Computed values

[DFT (r2SCAN)] silver subfluoride (Ag₂F): density of states within about 0.4 eV of the Fermi energy = 0.103 states/eV per atom
[DFT (PBEsol)] In₄Se₃S [Pm3̄m, #221]: density of states within about 0.4 eV of the Fermi energy = 0.455 states/eV per atom, largest normal-mode wavenumber at the simulation cell's Brillouin-zone center = 155.2 cm^-1, alloy formation enthalpy from the Fm3̄m parent compounds InSe and InS = 6.639 meV/atom
[DFT (PBEsol)] Hf₂Nb₄B₃C₂ [C2, #5]: density of states within about 0.4 eV of the Fermi energy = 0.367 states/eV per atom
[DFT (PBE)] rutile-type iridium dioxide, neutral C interstitial (Cᵢ), cell size N_atoms = 24: density of states within about 0.4 eV of the Fermi energy = 0.492 states/eV per atom
[DFT (PBEsol)] W2MoS3O6 [Cmmm]: density of states within about 0.4 eV of the Fermi energy = 0.312 states/eV per atom
[PW91] tantalum disilicide (TaSi₂) [P3₁12, #151], neutral H interstitial (Hᵢ), cell size N_atoms = 27: density of states within about 0.4 eV of the Fermi energy = 0.295 states/eV per atom
[DFT (r2SCAN)] Y₄InCu₃ [Im3̄m, #229]: density of states within about 0.4 eV of the Fermi energy = 0.694 states/eV per atom, Hill shear modulus = 39.36 GPa, isotropic Young's modulus in the Voigt–Reuss–Hill (VRH) scheme = 99.50 GPa, alloy formation enthalpy from the Pm3̄m parent compounds YCu and YIn = 47.19 meV/atom, Hill-averaged Poisson ratio = 0.264, speed of sound (longitudinal, polycrystalline) = 4.494 km/s
[LAK] NbMoSe3Te [P3m1]: density of states within about 0.4 eV of the Fermi energy = 0.396 states/eV per atom